Computed values

reaction SiI(CH₃)₂(N(CH₃)₂)(g) + HI(g) → SiI₂(CH₃)(N(CH₃)₂)(g) + CH₄(g) by CCSD(T)//ωB97X-D3(BJ) → reaction enthalpy at 298 K -78.0 kJ/mol
protolytic elimination of HCl from Nb(CH₃O)Cl₄ + CH₃OH to form Nb(CH₃O)₂Cl₃ in the gas phase by PW6B95-D3(BJ)//ωB97X-D3(BJ) (remark: the same calculation in ωB97M-V missed its lab check on transition metals' reaction enthalpies) → reaction enthalpy at 298 K -26.1 kJ/mol
the gas-phase protolysis Ti(CH3)(NH2)Cl2 + NH3 → Ti(CH3)(NH2)2Cl + HCl by PBE0-D3(BJ)//ωB97X-D3(BJ) (remark: the same calculation in ωB97M-V missed its lab check on transition metals' reaction enthalpies) → reaction enthalpy at 298 K 85.3 kJ/mol
TiCl₄ + CH₃C(O)OH → Ti(CH₃C(O)O)Cl₃ + HCl (protonolysis, gas phase) by ωB97M-V//ωB97X-D3(BJ) (remark: this method missed its lab check on transition metals' reaction enthalpies) → reaction enthalpy at 298 K 2.5 kJ/mol, Gibbs energy of reaction at 100 °C and 1 bar 7.4 kJ/mol, Gibbs energy of reaction at 200 °C and 1 bar 9.1 kJ/mol, Gibbs energy of reaction at 300 °C and 1 bar 10.8 kJ/mol, Gibbs energy of reaction at 400 °C and 1 bar 12.5 kJ/mol